[r2SCAN ΔSCF on r2SCAN+rVV10 geometries] bare (110) face of RuAl, surface Ru atom (bonded to 6 Al and 4 Ru, and to 2 C of the adsorbate; 0.2 Å above the adsorbate-free surface's top heavy atom) beside intact adsorbed Mo(CO)6, 1.00 nm⁻² coverage (remark: its lab check passed, but had no case like this; at best metastable, as a reacted form is lower): ΔE_B(Ru 3d5/2) relative to the substrate line = 0.51 eV, initial-state component of the Ru 3d5/2 binding energy shift with respect to the substrate line = 0.45 eV, Ru 3d5/2 core-level shift from the substrate line (final-state part only) = 0.06 eV